Within r²SCAN, Y2C2Te in C2/c is found to have a magnetic moment per atom of 0.00 μB/atom.
A (061)-oriented surface of molybdenum diphosphide (MoP2) in Cmc2_1 was studied in r2SCAN+rVV10, where its surface energy γ equals 2.02 J m-2.